Calculated properties

trigonal Sc₂TiRu₃ (P3̄m1) | LDA (remark: doubtful: it includes the strain energy of another functional's geometry) | energy of mixing from ScRu and TiRu in the Pm-3m structure: -3.020 meV/atom